DFT results

[DFT-r2SCAN] Ba2SrI6 in P-62m: formation enthalpy = -2.19 eV per atom